Computed values

LaAuCdSb2 in P3m1 / vdW-DF3-opt2 / elastic constant C44: 14.21 GPa / Poisson's ratio (Hill average): 0.322 / longitudinal speed of sound in a polycrystal: 3.235 km/s / transverse speed of sound in a polycrystal: 1.659 km/s / elastic Debye temperature: 178.8 K
TiNbMoGa in P4mm / PET-OMat-S (machine-learned potential) / elastic constant C44: 62.90 GPa / Poisson's ratio (Hill average): 0.319 / longitudinal speed of sound in a polycrystal: 5.541 km/s / transverse speed of sound in a polycrystal: 2.854 km/s / elastic Debye temperature: 374.7 K
CaNb2Pt2 in I4/mmm / PET-OMat-S (machine-learned potential) / elastic constant C44: 24.05 GPa / Poisson's ratio (Hill average): 0.456 / longitudinal speed of sound in a polycrystal: 3.378 km/s / transverse speed of sound in a polycrystal: 0.958 km/s / elastic Debye temperature: 118.3 K
TiNb4AlC2 in P-6m2 / MACE-MPA-0 (machine-learned potential) / elastic constant C44: 46.94 GPa / Poisson's ratio (Hill average): 0.362 / longitudinal speed of sound in a polycrystal: 6.200 km/s / transverse speed of sound in a polycrystal: 2.880 km/s / elastic Debye temperature: 391.7 K
MnIr8 in I4/mmm / MACE-MPA-0 (machine-learned potential) / elastic constant C44: 227.9 GPa / Poisson's ratio (Hill average): 0.261 / longitudinal speed of sound in a polycrystal: 5.496 km/s / transverse speed of sound in a polycrystal: 3.127 km/s / elastic Debye temperature: 426.9 K
ScPt2Zn3 in P6/mmm / PET-MAD-S 1.6 (machine-learned potential) / elastic constant C44: 53.56 GPa / Poisson's ratio (Hill average): 0.333 / longitudinal speed of sound in a polycrystal: 4.291 km/s / transverse speed of sound in a polycrystal: 2.146 km/s / elastic Debye temperature: 283.4 K
AuInGe2O6 in R3 / SevenNet-0 (machine-learned potential) / elastic constant C44: 33.38 GPa / Poisson's ratio (Hill average): 0.310 / longitudinal speed of sound in a polycrystal: 4.588 km/s / transverse speed of sound in a polycrystal: 2.406 km/s / elastic Debye temperature: 356.4 K
ScPt2Ni in P4/mmm / SevenNet-l3i5 (machine-learned potential) / elastic constant C44: 76.66 GPa / Poisson's ratio (Hill average): 0.339 / longitudinal speed of sound in a polycrystal: 4.554 km/s / transverse speed of sound in a polycrystal: 2.246 km/s / elastic Debye temperature: 303.5 K
LaPdCuGa in R3m / MACE-MPA-0 (machine-learned potential) / elastic constant C44: 20.56 GPa / Poisson's ratio (Hill average): 0.327 / longitudinal speed of sound in a polycrystal: 3.645 km/s / transverse speed of sound in a polycrystal: 1.849 km/s / elastic Debye temperature: 225.0 K
SrFe2O6 in P-31m / SevenNet-0 (machine-learned potential) (remark: not the ground state) / elastic constant C44: 25.36 GPa / highest zone-centre vibration of the computed cell: 508.4 cm⁻¹ / Poisson's ratio (Hill average): 0.332 / longitudinal speed of sound in a polycrystal: 4.626 km/s / transverse speed of sound in a polycrystal: 2.318 km/s / elastic Debye temperature: 328.1 K
BaCa2LaNi in P4/mmm / MACE-MPA-0 (machine-learned potential) / elastic constant C44: 14.32 GPa / Poisson's ratio (Hill average): 0.287 / longitudinal speed of sound in a polycrystal: 3.176 km/s / transverse speed of sound in a polycrystal: 1.736 km/s / elastic Debye temperature: 172.8 K
LiTaIrAl in F-43m / GGA-PBEsol / elastic constant C44: 145.6 GPa / Poisson's ratio (Hill average): 0.266 / longitudinal speed of sound in a polycrystal: 5.301 km/s / transverse speed of sound in a polycrystal: 2.995 km/s / elastic Debye temperature: 409.2 K
SrGaScS4 in P4/nbm / MACE-MPA-0 (machine-learned potential) / elastic constant C44: 7.17 GPa / Poisson's ratio (Hill average): 0.307 / longitudinal speed of sound in a polycrystal: 3.651 km/s / transverse speed of sound in a polycrystal: 1.925 km/s / elastic Debye temperature: 217.2 K
HgAt2 in P42/nmc / PET-MAD-S 1.6+D3(BJ) (machine-learned potential) / elastic constant C44: 3.19 GPa / Poisson's ratio (Hill average): 0.402
SrCaPtAl in R3m / SevenNet-l3i5 (machine-learned potential) / elastic constant C44: 5.00 GPa / Poisson's ratio (Hill average): 0.336 / longitudinal speed of sound in a polycrystal: 2.597 km/s / transverse speed of sound in a polycrystal: 1.292 km/s / elastic Debye temperature: 135.6 K
HfPdCuGa in F-43m / vdW-DF2 / elastic constant C44: 31.04 GPa / Poisson's ratio (Hill average): 0.457